DFT results

At the r2SCAN with half a core hole level, a random O atom in a-InGaZnO4 (cooling rate 3 K/ps) (no defects) (remark: such values missed their lab check; a learned potential made the glass) shows an O K-edge absorption centroid (528–548 eV, 1 eV broadening, calibrated to the measured ZnO peak, maximum over 64 sites) of 539.46 eV, a 1-standard-deviation spread in the center of gravity of the O K-edge absorption spectrum over 64 sites of 0.33 eV, an O K-edge XAS centroid (528–548 eV, 1 eV broadening, calibrated to the measured ZnO peak), averaged over the 8 sites bonded to 2 Ga and 1 Zn of 539.22 eV, an O K-edge XAS centroid (528–548 eV, 1 eV broadening, calibrated to the measured ZnO peak), averaged over the 3 sites bonded to 1 Ga and 3 Zn of 538.80 eV and an O K-edge XAS centroid (528–548 eV, 1 eV broadening, calibrated to the measured ZnO peak), averaged over the 5 sites bonded to 2 In and 1 Ga of 538.75 eV. At the r2SCAN with half a core hole level, a hydroxyl's O at interstitial H (charge +1) in amorphous indium gallium zinc oxide with an atomic ratio of In:Ga:Zn = 1:1:4 (remark: such values missed their lab check; a learned potential made the glass; most sites include a lasting rearrangement of the glass) shows an O K-edge XAS centroid (528–548 eV, 1 eV broadening, calibrated to the measured ZnO peak), averaged over the 6 sites bonded to 1 In and 2 Zn of 540.18 eV, a spectral center of mass of the oxygen K-edge XAS within 528–548 eV, after 1 eV broadening and alignment to the measured ZnO peak, mean over the 5 oxygen sites 3-fold coordinated by zinc of 540.14 eV, an average defect-induced shift in the oxygen K-edge absorption onset over 23 sites, each referenced to the same atom without the defect of 1.92 eV, a displacement of the oxygen K-edge absorption threshold energy from the same atom's defect-free value, minimum over 23 sites of 1.35 eV, a defect-induced shift of the O K-edge XAS onset for the same atom (highest of 23 sites) of 2.61 eV and a 1σ spread in the O K-edge onset shift across 23 sites of 0.27 eV.